Computed values

* MgZnPbSnS4 (space group P2/m), +2.4% uniaxial strain along [010]: DFT-HSE06 calculated bandgap 0.54 eV
* BiAlO3 (space group C2/m, no. 12), (001) biaxial strain, ε = +1%: evGW0@r²SCAN calculated bandgap 4.22 eV
* Ga7P2As2Sb3 (space group I-4m2, no. 119), at the lattice parameters of In7P2As2Sb3: LC-ωPBE+SOC calculated bandgap 3.06 eV
* scheelite hafnium germanate, uniaxial strain ∥ [100]: -1.2%: optB86b-vdW calculated bandgap 4.35 eV
* 1T-platinum diselenide: r²SCAN+rVV10+SOC calculated bandgap 0.00 eV; vs measured: PtSe2 (1T, P-3m1): band gap = 0.62 eV (film, bilayer, scanning tunneling spectroscopy)
* Zn2HgCdS4 (space group P-42m, no. 111): SOGGA calculated bandgap 0.93 eV
* MoZrC2 (space group R3m, no. 160): HSE12s calculated bandgap 0.00 eV
* Al5P3BiSb (space group R3m, no. 160), +1.8% shear deformation between [1-100] and [0001]: HISS (remark: doubtful) calculated bandgap 0.46 eV
* BeGaAlTe4 (space group I-4): GW (G₀W₀@PBEsol) calculated bandgap 1.81 eV
* B2 MnPd (space group Pm-3m), -2% biaxial strain in the (110) plane: DFT (LDA) (remark: not the ground state) calculated bandgap 0.00 eV; vs measured: unstrained MnPd (P4/mmm): band gap = 0 eV (metallic, no gap)
* B2AsP (space group P3m1, no. 156), periodic 1/1 multilayer: DFT-HSE06 calculated bandgap 1.72 eV
* Bi2GaIn (space group I-42d, no. 122): HISS+SOC calculated bandgap 0.00 eV
* CdMg5O6 (space group Amm2, no. 38), at the lattice parameters of Mg5ZnO6: r²SCAN50 calculated bandgap 6.30 eV
* PdMo (space group Pmma, no. 51): revTPSS calculated bandgap 0.00 eV
* B2 cobalt monosilicide: HSE12s calculated bandgap 0.00 eV
* Cd2Hg2SeTe3 (space group Fmm2, no. 42): DFT-HSE06 calculated bandgap 0.64 eV
* Sr3GeO4 (space group Amm2, no. 38): vdW-DF2 calculated bandgap 2.05 eV
* BaSbAs (space group Amm2, no. 38): DFT-HSE06 calculated bandgap 0.00 eV
* Cd2SeTe (space group R3m, no. 160), uniaxial strain ∥ [0001]: +2%: DFT-HSE06 calculated bandgap 0.96 eV
* Sc2GeSb2Te7 (space group P-3m1, no. 164): rVV10 calculated bandgap 0.32 eV
* Mo4W5 (space group I4/mmm, no. 139): HISS calculated bandgap 0.00 eV
* GaMoSb (space group I4mm, no. 107): DFT-PBEsol calculated bandgap 0.00 eV
* BeCdSeTe (space group Pmm2, no. 25): DFT-HSE06 calculated bandgap 1.85 eV
* Al3GaIn2As6 (space group P-4m2, no. 115): DFT-r2SCAN calculated bandgap 1.28 eV